Compound & Symmetry & System & Functional & Remark & Relative energy (lowest-energy terrace adatom site set to zero) [eV] \\
\hline
Pd & Fm-3m & solute In on the (111) surface, unreconstructed, with the B step (close-packed, with a triangular microfacet), on the vicinal (332) surface with terraces 12.7 Å wide, one In per 8.2 Å of step, with In as an adatom on the terrace, in an fcc hollow & DFT (PBEsol) & not checked against measurements; on a coarse k-mesh & 0.03 \\
Ni & Fm-3m & solute Au on the (111) surface, unreconstructed, with the B step (close-packed, with a triangular microfacet), on the vicinal (332) surface with terraces 11.3 Å wide, one Au per 7.3 Å of step, with Au as an adatom on the terrace, in an hcp hollow & DFT (PBEsol) & not checked against measurements; on a coarse k-mesh & 0.03 \\